First-principles data

crystal	case	functional	remark	segregation energy from its most stable site in bulk Mo (negative if bound) [eV]
asymmetric Σ75 boundary between bcc Mo grains with (3 -4 0) and (2 -11 10) boundary planes, misorientation 52.2°, with an interstitial S atom	position 49 in the MLIP stability order of 93 sites (most stable = 1), coverage of 0.67 solute atoms per nm²	RPBE	not checked against measurements	-0.62
B diffusion along the coincidence interface of Mo(110) with Si-terminated 3C-SiC(111)	matched at 6:5 surface cells, rotated by 19.5°, SiC strained by 2.3% and 0.2%	GGA-PBEsol	the same calculation in r2SCAN missed its lab check; an idealized interface; some host atoms leave their sites in the lowest form	-2.11
W diffusion along the coincidence interface of Mo(110) with β-Si3N4(0001)	matched at 15:2 surface cells, rotated by 19.5°, Si3N4 strained by 3.6% and 1.5%	GGA-PBEsol	the same calculation in r2SCAN missed its lab check; an idealized interface	-0.03